* SrCuGe3 [I4mm]: r²SCAN+rVV10 N(E) within ~0.2 eV of E_F 0.205 states/eV per atom
* Ta2CrFe [Fm-3m, No. 225], +1% equibiaxial strain in (001): TM N(E) within ~0.2 eV of E_F 0.361 states/eV per atom, Fermi velocity averaged over the Fermi surface 3.594 10⁵ m/s, energy relative to the unstrained structure 4.668 meV/atom, mean biaxial stress (tension positive) 5.227 GPa
* RuNiCu [P4mm], on the lattice of CoNiCu: AM05 N(E) within ~0.2 eV of E_F 1.084 states/eV per atom
* V3TiC2Ge2 [P3m1]: r²SCAN+SOC (remark: doubtful) N(E) within ~0.2 eV of E_F 0.578 states/eV per atom